Task: estimate the r²SCAN+U shifted to the HSE06 gap result for Na2FeSnO4 (P2/m, monoclinic).
Answer: RI (long-wavelength limit) 1.89, high-frequency dielectric constant 3.57, real refractive index (589 nm) 1.96, birefringence in the long-wavelength limit 0.110, birefringence at a wavelength of 589 nm 0.178 and optical absorption edge at 1 μm⁻¹ (direct transitions only) 2.14 eV

Task: estimate the r²SCAN result for La2RuSi (Amm2, orthorhombic).
Answer: formation energy -0.57 eV/atom

Q: What does r²SCAN give for Y6Se5S (C2/m, monoclinic)?
A: The real part of the dielectric constant at a wavelength of 633 nm is -6.6 and the imaginary dielectric function ε_2(633 nm) is 5.3.

Q: What does r²SCAN give for Ti2Ta4In3C3 (C2/c, monoclinic)?
A: The average Ti Bader charge is 1.45 e, the average Ta Bader charge is 1.27 e, the average In Bader charge is -0.61 e and the average C Bader charge is -2.05 e.